DFT results

Calculations on the recoil ejection of AlO from the surface of initially clean Al(110) surface with O at a coverage of 1.1 × 10¹⁴ cm⁻² (kick along the outward normal to the group AlO as a whole with ligands that it shared with its neighbours, which has 6 Al-Al and 2 O-Al bonds to the surface and whose Al lies 0.43 Å below the highest atom, 0.90 nm² cell at 0 K) with RPBE on r2SCAN geometries (remark: the same calculation in r2SCAN missed its lab check on differences between elements' cohesive energies) yield a neutral AlO removal energy at frozen geometry of 4.81 eV.

With r2SCAN, we obtain for the recoil ejection of AlCl from the surface of initially unterminated α-Al2O3(0001) carrying O-to-2 Cl replacements at 2.9 per nm² (kick along the outward normal to the group fragment of 1 Al and 1 Cl as a whole, which has 2 Al-O and 2 Al-Cl bonds to the surface and whose Al lies 1.64 Å below the highest atom, 1.37 nm² cell at 0 K) (remark: not checked against measurements) a frozen-atom removal energy (to take neutral fragment of 1 Al and 1 Cl far away with every atom frozen) of 10.10 eV.

Calculations on the recoil ejection of N from the surface of β-Si3N4(0001) with 6.0 Si-H and 6.0 NH per nm² (kick along the outward normal to the N atom, which has 3 N-Si bonds to the surface and lies 1.01 Å below the highest atom, 1.50 nm² cell at 0 K) with r2SCAN (remark: not checked against measurements) yield a vertical dissociation energy for removing a neutral nitrogen atom at fixed geometry of 11.14 eV.

With r2SCAN, we obtain for the recoil ejection of SiF from the surface of α-cristobalite SiO2(101) slab bearing 4.9 fluorine atoms per square nanometer (kick 50° from the outward normal at a random open azimuth to the group SiF as a whole, which has 3 Si-O bonds to the surface and whose Si lies 1.45 Å below the highest atom, 1.63 nm² cell at 0 K) (remark: not checked against measurements) a neutral SiF removal energy at frozen geometry of 16.16 eV.